First-principles data

formula & space group & case & functional & remark & result \\
\hline
hexagonal cobalt & P6_3/mmc & large 1-ML-high island on the (0001)-oriented surface, unreconstructed, Wulff shape at 0 K from the close-packed steps (A and B in turn) and the open step along [1-100] & r2SCAN+rVV10 on rescaled PBEsol geometries & this method missed its lab check & ratio of the island's greatest width to its least 1.04; share of the island's perimeter (taken by the close-packed steps (A and B in turn)) 52 %; share of the island's perimeter (taken by the open step along [1-100]) 48 % \\
cubic molybdenum & Im-3m & large 1-ML-high island on the (110)-oriented surface, unreconstructed, Wulff shape at 0 K from the step along [1-10], the step along [1-11] and the step along [001] & r2SCAN+rVV10 on rescaled PBEsol geometries & this method missed its lab check & ratio of the island's greatest width to its least 1.33; share of the island's perimeter (taken by the step along [1-10]) 10 %; share of the island's perimeter (taken by the step along [1-11]) 73 %; share of the island's perimeter (taken by the step along [001]) 17 % \\